Calculated properties

Bi2CdGeO6 in Cc
functional: HSE06 with spin-orbit coupling
HSE06 conduction-band-edge Rashba constant: 0.65 eV Å
fraction of the CBM spin texture along a single axis (HSE06): 82 %
overall single-axis fraction of the CBM spin texture (HSE06): 73 %
valence-band-edge valley splitting calculated with HSE06: 0.000 meV
direct–fundamental bandgap difference ΔE_g in HSE06 with SOC: 0.02 eV

Ag2PbSiS4 in Ama2
functional: HSE06 with spin-orbit coupling
HSE06 conduction-band-edge Rashba constant: 0.44 eV Å
fraction of the CBM spin texture along a single axis (HSE06): 100 %
overall single-axis fraction of the CBM spin texture (HSE06): 50 %
valence-band-edge valley splitting calculated with HSE06: 0.000 meV
direct–fundamental bandgap difference ΔE_g in HSE06 with SOC: 0.00 eV

tetragonal lead(II) tellurite
functional: HSE06 with spin-orbit coupling
HSE06 conduction-band-edge Rashba constant: 0.66 eV Å
fraction of the CBM spin texture along a single axis (HSE06): 42 %
overall single-axis fraction of the CBM spin texture (HSE06): 41 %
valence-band-edge valley splitting calculated with HSE06: 0.000 meV
direct–fundamental bandgap difference ΔE_g in HSE06 with SOC: 0.33 eV

AtO3H in P212121
functional: HSE06 with spin-orbit coupling
HSE06 conduction-band-edge Rashba constant: 0.86 eV Å
fraction of the CBM spin texture along a single axis (HSE06): 71 %
overall single-axis fraction of the CBM spin texture (HSE06): 70 %
valence-band-edge valley splitting calculated with HSE06: 0.000 meV
direct–fundamental bandgap difference ΔE_g in HSE06 with SOC: 0.08 eV

AgGaTe2 in I-42d
functional: HSE06 with spin-orbit coupling
HSE06 conduction-band-edge Rashba constant: 0.09 eV Å
HSE06 valence-band-edge Rashba constant: 0.47 eV Å
overall single-axis fraction of the CBM spin texture (HSE06): 50 %
direct–fundamental bandgap difference ΔE_g in HSE06 with SOC: 0.00 eV
overall single-axis fraction of the VBM spin texture (HSE06): 50 %
valence-band-edge valley splitting calculated with HSE06: 0.000 meV